Computed values

HfO2/SiO2 dielectric stack on the (001) surface of Si0.75Ge0.25 constrained in plane to the Si lattice constant, P on Si's site with added H (charge 0; 1.9 Å into the Si0.75Ge0.25 from the Si0.75Ge0.25/SiO2 interface at the channel's upper face; nearest its centre are P at 1.3 Å, H at 1.3 Å and Si at 1.5 Å) in a stack
functional: PBEsol on HSE06 geometries
remark: atoms' shifts narrowly missed their lab check; one small model of the interface; the alloy is an ordered stand-in
initial-state Si 2p binding-energy shift caused by the defect (one atom 1.5 Å from the defect's centre): 0.20 eV
initial-state Si 2p binding-energy shift caused by the defect (one atom 2.0 Å from the defect's centre): 0.42 eV
initial-state Si 2p binding-energy shift caused by the defect (one atom 3.2 Å from the defect's centre): 0.49 eV
initial-state Si 2p binding-energy shift caused by the defect (one atom 3.3 Å from the defect's centre, the 3rd highest in value of 3 sorts there): -0.12 eV
initial-state Si 2p binding-energy shift caused by the defect (one atom 3.3 Å from the defect's centre, the 2nd highest in value of 3 sorts there): 0.06 eV
initial-state Si 2p binding-energy shift caused by the defect (one atom 3.3 Å from the defect's centre, the highest in value of 3 sorts there): 0.47 eV

ZrO2/SiO2 (IL)/Si(001), interstitial H (charge -1; 2.8 Å into the amorphous SiO2 from the Si/SiO2 interface at the channel's upper face; nearest its centre are H at 0.0 Å, Si at 1.4 Å and O at 2.1 Å) in a stack
functional: PBEsol on HSE06 geometries
remark: atoms' shifts narrowly missed their lab check; one small model of the interface; atoms move off their sites
initial-state Si 2p binding-energy shift caused by the defect (one atom 3.4 Å from the defect's centre): -0.05 eV
initial-state Zr 3d binding-energy shift caused by the defect (one atom 3.7 Å from the defect's centre): -0.43 eV
initial-state Si 2p binding-energy shift caused by the defect (one atom 3.7 Å from the defect's centre): -0.13 eV
initial-state O 1s binding-energy shift caused by the defect (one atom 3.9 Å from the defect's centre): -0.06 eV

1.5% biaxially compressed SiO2/Si(001), Si vacancy (charge -2; 2.1 Å into the Si from the interface; nearest its centre are Si at 1.4 Å, Si at 2.1 Å and Si at 2.1 Å) in a stack
functional: PBEsol on HSE06 geometries
remark: atoms' shifts narrowly missed their lab check; one small model of the interface
initial-state Si 2p binding-energy shift caused by the defect (one atom 3.9 Å from the defect's centre, the higher in value of 2 sorts there): -0.66 eV
initial-state Si 2p binding-energy shift caused by the defect (one atom 4.0 Å from the defect's centre, the 3rd highest in value of 3 sorts there): -0.80 eV
initial-state Si 2p binding-energy shift caused by the defect (one atom 4.0 Å from the defect's centre, the 2nd highest in value of 3 sorts there): -0.72 eV
initial-state Si 2p binding-energy shift caused by the defect (one atom 4.0 Å from the defect's centre, the highest in value of 3 sorts there): -0.50 eV

fully strained Si0.5Ge0.5 epilayer on (001)-oriented silicon, interstitial H (charge -1; 0.5 Å into the Si from the interface; nearest its centre are H at 0.0 Å, Si at 1.6 Å and Si at 2.5 Å) in a stack
functional: PBEsol on HSE06 geometries
remark: atoms' shifts narrowly missed their lab check; one small model of the interface
initial-state Si 2p binding-energy shift caused by the defect (one atom 1.6 Å from the defect's centre): -0.44 eV
initial-state Si 2p binding-energy shift caused by the defect (mean over 2 atoms 2.5 Å from the defect's centre): -0.27 eV
initial-state Ge 2p binding-energy shift caused by the defect (one atom 2.5 Å from the defect's centre): -0.30 eV
initial-state Si 2p binding-energy shift caused by the defect (mean over 2 atoms 2.6 Å from the defect's centre): -0.39 eV
initial-state Si 2p binding-energy shift caused by the defect (one atom 2.7 Å from the defect's centre): -0.39 eV
initial-state Si 2p binding-energy shift caused by the defect (mean over 3 atoms 2.9 Å from the defect's centre): -0.21 eV

nitrided SiO2 on the 4H-SiC{0001} faces, interstitial H (charge +1; at the interface at the C face (000-1) of 4H-SiC; nearest its centre are H at 0.0 Å, N at 1.0 Å and O at 2.0 Å) in a stack
functional: PBEsol on HSE06 geometries
remark: atoms' shifts narrowly missed their lab check; one small model of the interface
initial-state Si 2p binding-energy shift caused by the defect (one atom 2.5 Å from the defect's centre): 0.87 eV
initial-state O 1s binding-energy shift caused by the defect (one atom 2.6 Å from the defect's centre): 0.58 eV
initial-state O 1s binding-energy shift caused by the defect (one atom 2.8 Å from the defect's centre): 0.60 eV
initial-state Si 2p binding-energy shift caused by the defect (one atom 2.9 Å from the defect's centre): 0.61 eV
initial-state C 1s binding-energy shift caused by the defect (one atom 3.0 Å from the defect's centre): 0.51 eV
initial-state C 1s binding-energy shift caused by the defect (one atom 3.1 Å from the defect's centre): 0.61 eV

all-amorphous Hf0.5Zr0.5O2-on-SiO2 stack, O vacancy (charge 0; 0.3 Å into the amorphous Hf0.5Zr0.5O2 from the interface; nearest its centre are Si at 1.4 Å, Zr at 2.0 Å and O at 2.5 Å) in a stack
functional: PBEsol on HSE06 geometries
remark: atoms' shifts narrowly missed their lab check; one small model of the interface
initial-state Si 2p binding-energy shift caused by the defect (one atom 1.4 Å from the defect's centre): -0.76 eV
initial-state Zr 3d binding-energy shift caused by the defect (one atom 2.0 Å from the defect's centre): 0.01 eV
initial-state O 1s binding-energy shift caused by the defect (one atom 2.5 Å from the defect's centre, the 3rd highest in value of 3 sorts there): -0.43 eV
initial-state O 1s binding-energy shift caused by the defect (one atom 2.5 Å from the defect's centre, the 2nd highest in value of 3 sorts there): -0.29 eV
initial-state O 1s binding-energy shift caused by the defect (one atom 2.5 Å from the defect's centre, the highest in value of 3 sorts there): 0.10 eV
initial-state O 1s binding-energy shift caused by the defect (one atom 2.7 Å from the defect's centre): -0.47 eV

Si4O5N2/Si(001), O vacancy with added H (charge 0; spin moment 1 μB; 0.3 Å into the amorphous Si4O5N2 from the interface; nearest its centre are H at 0.3 Å, Si at 1.5 Å and Si at 2.1 Å) in a stack
functional: PBEsol on HSE06 geometries
remark: atoms' shifts narrowly missed their lab check; one small model of the interface
initial-state Si 2p binding-energy shift caused by the defect (one atom 3.8 Å from the defect's centre): 0.01 eV
initial-state Si 2p binding-energy shift caused by the defect (mean over 2 atoms 3.9 Å from the defect's centre): 0.01 eV
initial-state O 1s binding-energy shift caused by the defect (one atom 4.0 Å from the defect's centre): 0.04 eV

amorphous SiO2 between TiN(001) electrodes with 1.7 more O per nm², H on O's site (2.0 Å into the amorphous SiO2 from the electrode's outer plane; nearest its centre are H at 0.0 Å, Si at 1.5 Å and Ti at 2.1 Å) in a stack
functional: PBEsol on r2SCAN geometries
remark: atoms' shifts narrowly missed their lab check; one small model of the interface
initial-state Si 2p binding-energy shift caused by the defect (one atom 1.5 Å from the defect's centre): -0.30 eV
initial-state Ti 2p binding-energy shift caused by the defect (one atom 2.1 Å from the defect's centre): 0.04 eV
initial-state O 1s binding-energy shift caused by the defect (one atom 2.4 Å from the defect's centre): 0.06 eV
initial-state O 1s binding-energy shift caused by the defect (one atom 2.5 Å from the defect's centre, the lower in value of 2 sorts there): -0.26 eV
initial-state O 1s binding-energy shift caused by the defect (one atom 2.5 Å from the defect's centre, the higher in value of 2 sorts there): 0.03 eV
initial-state O 1s binding-energy shift caused by the defect (one atom 2.6 Å from the defect's centre): -0.14 eV

SiO2 on Si3N4, O vacancy (charge 0; 5.1 Å into the amorphous SiO2 from the interface; nearest its centre are Si at 1.3 Å, Si at 1.3 Å and O at 2.1 Å) in a stack
functional: PBEsol on HSE06 geometries
remark: atoms' shifts narrowly missed their lab check; one small model of the interface
initial-state Si 2p binding-energy shift caused by the defect (mean over 2 atoms 1.3 Å from the defect's centre): -0.04 eV
initial-state O 1s binding-energy shift caused by the defect (one atom 2.1 Å from the defect's centre): 0.13 eV
initial-state O 1s binding-energy shift caused by the defect (one atom 2.3 Å from the defect's centre): 0.06 eV
initial-state O 1s binding-energy shift caused by the defect (one atom 2.4 Å from the defect's centre): 0.09 eV
initial-state O 1s binding-energy shift caused by the defect (one atom 2.5 Å from the defect's centre, the lower in value of 2 sorts there): -0.02 eV
initial-state O 1s binding-energy shift caused by the defect (one atom 2.5 Å from the defect's centre, the higher in value of 2 sorts there): 0.04 eV

all-amorphous Al2O3-on-SiO2 stack, O vacancy with added 2 H (charge 0; 0.8 Å into the amorphous Al2O3 from the interface; nearest its centre are H at 0.7 Å, H at 1.2 Å and Al at 1.7 Å) in a stack
functional: PBEsol on HSE06 geometries
remark: atoms' shifts narrowly missed their lab check; one small model of the interface
initial-state Si 2p binding-energy shift caused by the defect (one atom 2.9 Å from the defect's centre): 0.07 eV
initial-state Al 2p binding-energy shift caused by the defect (one atom 2.9 Å from the defect's centre): -0.03 eV
initial-state O 1s binding-energy shift caused by the defect (mean over 2 atoms 3.0 Å from the defect's centre): 0.42 eV
initial-state O 1s binding-energy shift caused by the defect (one atom 3.1 Å from the defect's centre, the lower in value of 2 sorts there): 0.12 eV
initial-state O 1s binding-energy shift caused by the defect (one atom 3.1 Å from the defect's centre, the higher in value of 2 sorts there): 0.33 eV
initial-state O 1s binding-energy shift caused by the defect (one atom 3.3 Å from the defect's centre): -0.13 eV

amorphous ZrO2 on amorphous SiO2, interstitial H (charge -1; 0.4 Å into the amorphous SiO2 from the interface; nearest its centre are H at 0.0 Å, Zr at 1.8 Å and O at 2.6 Å) in a stack
functional: PBEsol on HSE06 geometries
remark: atoms' shifts narrowly missed their lab check; one small model of the interface; includes a wider rearrangement of the stack
initial-state Si 2p binding-energy shift caused by the defect (one atom 3.0 Å from the defect's centre): -0.29 eV
initial-state O 1s binding-energy shift caused by the defect (one atom 3.0 Å from the defect's centre, the lower in value of 2 sorts there): -0.28 eV
initial-state O 1s binding-energy shift caused by the defect (one atom 3.0 Å from the defect's centre, the higher in value of 2 sorts there): -0.10 eV
initial-state Si 2p binding-energy shift caused by the defect (one atom 3.2 Å from the defect's centre): -0.38 eV
initial-state O 1s binding-energy shift caused by the defect (mean over 2 atoms 3.2 Å from the defect's centre): -0.21 eV
initial-state Si 2p binding-energy shift caused by the defect (one atom 3.4 Å from the defect's centre): 0.16 eV